Calculated properties

a-InZnO (In:Zn = 1:3), Zn atom (bonded to 4 O at 1.91 to 2.08 Å), quenched sample no. 3, free of defects
functional: DFT-r2SCAN
remark: such values missed their lab check; a learned potential made the glass
⁶⁷Zn quadrupole coupling constant (C_Q): 21.1 MHz
asymmetry ηQ of the quadrupole coupling tensor: 0.64

amorphous InGaZnO4 quenched at 3 K/ps, Zn atom (bonded to 4 O at 1.97 to 2.02 Å), quenched sample no. 4, free of defects
functional: HSE06 on r2SCAN geometries
remark: such values missed their lab check; a learned potential made the glass
⁶⁷Zn quadrupole coupling constant (C_Q): 25.0 MHz

amorphous multicomponent oxide with In, Ga and Zn cations in a mole ratio of 1:1:2, Zn atom (bonded to 4 O; 3.65 Å from the defect) at an O vacancy holding one H (charge +1; as H on metal; the missing O was bonded to 2 In and 2 Zn; nearest metals Zn at 1.8 Å, In at 2.1 Å, In at 2.3 Å, Zn at 2.5 Å and In at 3.1 Å)
functional: DFT-r2SCAN
remark: such values missed their lab check; a learned potential made the glass
⁶⁷Zn quadrupole coupling constant (C_Q): -17.8 MHz
asymmetry ηQ of the quadrupole coupling tensor: 0.52

a-GaZnO (Ga:Zn = 1:5), Zn atom (bonded to 4 O; 3.88 Å from the defect) at interstitial H (charge -1; as H on metal; nearest metals Zn at 1.6 Å, Zn at 2.7 Å, Zn at 2.8 Å, Zn at 3.0 Å and Zn at 3.2 Å)
functional: DFT-r2SCAN
remark: such values missed their lab check; a learned potential made the glass; usually not the lowest form at this charge; includes a lasting rearrangement of the glass
⁶⁷Zn quadrupole coupling constant (C_Q): 15.5 MHz
asymmetry ηQ of the quadrupole coupling tensor: 0.50

amorphous multicomponent oxide with In, Ga and Zn cations in a mole ratio of 2:2:1, Zn atom (bonded to 4 O; 2.22 Å from the defect) at interstitial H (charge -1; as a hydroxyl; nearest metals Zn at 2.2 Å, In at 2.5 Å, In at 2.6 Å, Ga at 2.7 Å and Zn at 2.7 Å)
functional: DFT-r2SCAN
remark: such values missed their lab check; a learned potential made the glass; metals trap two of the electrons, and in HSE06 such forms are almost never as stable as charge +1; includes a lasting rearrangement of the glass
⁶⁷Zn quadrupole coupling constant (C_Q): -22.8 MHz
asymmetry ηQ of the quadrupole coupling tensor: 0.45

amorphous In-Zn oxide (In:Zn = 1:1), Zn atom (bonded to 4 O at 1.87 to 2.05 Å), defect-free, quenched sample 1
functional: HSE06 on r2SCAN geometries
remark: such values missed their lab check; a learned potential made the glass
⁶⁷Zn quadrupole coupling constant (C_Q): -21.9 MHz

amorphous multicomponent oxide with In, Ga and Zn cations in a mole ratio of 1:3:6, Zn atom (bonded to 4 O; 3.79 Å from the defect) at interstitial H (charge -1; as H on metal; nearest metals Ga at 1.6 Å, Zn at 2.1 Å, In at 2.7 Å, Zn at 3.2 Å and Ga at 3.3 Å)
functional: DFT-r2SCAN
remark: such values missed their lab check; a learned potential made the glass; usually not the lowest form at this charge; includes a lasting rearrangement of the glass
⁶⁷Zn quadrupole coupling constant (C_Q): 23.3 MHz
asymmetry ηQ of the quadrupole coupling tensor: 0.73

amorphous multicomponent oxide with In, Ga and Zn cations in a mole ratio of 5:1:6, Zn atom (bonded to 4 O; 3.35 Å from the defect) at an O vacancy (charge 0; the missing O was bonded to 1 In, 1 Ga and 1 Zn; nearest metals Zn at 1.5 Å, Ga at 1.7 Å, In at 2.7 Å, Zn at 3.2 Å and Zn at 3.4 Å)
functional: LAK on r2SCAN geometries
remark: such values missed their lab check; a learned potential made the glass; it may ionize in a larger cell
⁶⁷Zn quadrupole coupling constant (C_Q): 22.3 MHz

amorphous multicomponent oxide with In, Ga and Zn cations in a mole ratio of 3:1:2, Zn atom (bonded to 5 O at 1.99 to 2.12 Å), quenched sample no. 6, free of defects
functional: DFT-r2SCAN
remark: such values missed their lab check; a learned potential made the glass
⁶⁷Zn quadrupole coupling constant (C_Q): 13.8 MHz
asymmetry ηQ of the quadrupole coupling tensor: 0.78

amorphous multicomponent oxide with In, Ga and Zn cations in a mole ratio of 2:1:1, Zn atom (bonded to 4 O; 3.05 Å from the defect) at an O vacancy holding one H (charge -1; as H on metal; the missing O was bonded to 3 In and 1 Zn; nearest metals In at 2.0 Å, In at 2.1 Å, Zn at 2.3 Å, In at 2.5 Å and Zn at 3.3 Å)
functional: LAK on r2SCAN geometries
remark: such values missed their lab check; a learned potential made the glass; it may ionize in a larger cell; metals trap two of the electrons, and in HSE06 such forms are almost never as stable as charge +1; includes a lasting rearrangement of the glass
⁶⁷Zn quadrupole coupling constant (C_Q): 24.0 MHz

a-GaZnO (Ga:Zn = 1:2), Zn atom (bonded to 4 O; 2.70 Å from the defect) at interstitial H (charge -1; as a hydroxyl; nearest metals Zn at 2.5 Å, Zn at 2.7 Å, Zn at 2.8 Å, Ga at 2.9 Å and Ga at 3.0 Å)
functional: HSE06 on r2SCAN geometries
remark: such values missed their lab check; a learned potential made the glass; it may ionize in a larger cell; metals trap two of the electrons, and in HSE06 such forms are almost never as stable as charge +1
⁶⁷Zn quadrupole coupling constant (C_Q): 13.9 MHz

a-InZnO (In:Zn = 1:5), Zn atom (bonded to 5 O; to 4 O without the defect; 2.57 Å from the defect) at interstitial H (charge +1; as a hydroxyl; nearest metals Zn at 2.4 Å, Zn at 2.5 Å, Zn at 2.6 Å, Zn at 2.6 Å and Zn at 2.7 Å)
functional: HSE06 on r2SCAN geometries
remark: such values missed their lab check; a learned potential made the glass; includes a lasting rearrangement of the glass
⁶⁷Zn quadrupole coupling constant (C_Q): -13.4 MHz